formula; theory; result
the gas-phase oxidative addition RhCp(CO) + HI → RhHCpI(CO); ωB97X-D3(BJ); "Hirshfeld partial charge on the Rh atom of the first reactant 0.22 e; I–H interatomic distance for the bond undergoing reaction in the second reactant 1.61 angstrom; I-H Mayer BO (reacting bond, reactant 2) 0.99; I Hirshfeld charge (reactant 2) -0.06 e"
gas-phase oxidative-addition pathway from RhH(CO)3 + HCl to RhH2Cl(CO)3; ωB97X-D3(BJ); "Hirshfeld partial charge on the Rh atom of the first reactant 0.07 e; Cl–H interatomic distance for the bond undergoing reaction in the second reactant 1.28 angstrom; Cl-H Mayer BO (reacting bond, reactant 2) 0.99; Cl Hirshfeld charge (reactant 2) -0.13 e"